Simulation summary

[PBE] Cu2MnPtS4 [Fmm2]: net magnetic moment μ = 0.22 Bohr magnetons per atom
[PBEsol] ferrite (iron): net magnetic moment μ = 2.08 Bohr magnetons per atom [experiment: saturation moment per atom = 2.21 μB (total moment, spin plus orbital)]
[PBE] (010)-oriented CoFe surface [Imma], 7.9 Å thick film: net magnetic moment μ = 2.20 Bohr magnetons per atom
[PBEsol] Mn3Sn [P63/mmc], (0001) surface, 6.4 Å film: net magnetic moment μ = 1.48 Bohr magnetons per atom
[WC] L21 Ru2FeSn: net magnetic moment μ = 1.02 Bohr magnetons per atom [experiment: saturation moment per atom = 0.825 μB (Heusler, 77 K, in a field of 7 kOe)]
[revPBE] ZrTiCoSi2 [I-4m2]: net magnetic moment μ = 0.23 Bohr magnetons per atom
[RPBE] Mn3Co2IrGe6 [Cmmm]: net magnetic moment μ = 0.45 Bohr magnetons per atom
[PBE] MgMn6Al2GaAs3 [P-6m2]: net magnetic moment μ = 0.96 Bohr magnetons per atom
[LDA] VSnS4 [P2/m]: net magnetic moment μ = 0.10 Bohr magnetons per atom
[PBE] (110)-oriented RuFe2Ni surface [P4/mmm], 6.3 Å thick film: net magnetic moment μ = 1.84 Bohr magnetons per atom
[PBEsol] Co3Cu [C2/m]: net magnetic moment μ = 1.22 Bohr magnetons per atom
[PBEsol] (010)-oriented FePdNi surface [Imm2], 7.0 Å thick film: net magnetic moment μ = 1.34 Bohr magnetons per atom
[optB88-vdW] Fe7Co5NiPt [Amm2]: net magnetic moment μ = 2.06 Bohr magnetons per atom
[BLYP] NiPt, (100) film, thickness ≈ 9 Å, indexed as {111} in the underlying cubic cell: net magnetic moment μ = 0.57 Bohr magnetons per atom
[r2SCAN+rVV10] (110)-oriented MnFeNi surface [I4mm], 6.9 Å thick film: net magnetic moment μ = 2.38 Bohr magnetons per atom
[PBE] TaNbMo2O8 [P-1]: net magnetic moment μ = 0.49 Bohr magnetons per atom